Computed values

| Compound | Space group | Functional | D(E) averaged from about 0.4 eV below to about 0.4 eV above E_F [states/eV per atom] |
|---|---|---|---|
| Pt2NiAgCu8 | No. 10 | HISS | 0.245 |